Calculated properties

Pb₃Se₂Te [#164], +0.75% biaxial strain in the (0001) plane by PBEsol → strain energy Es 0.684 meV atom⁻¹, mean in-plane stress (negative in compression) 0.516 GPa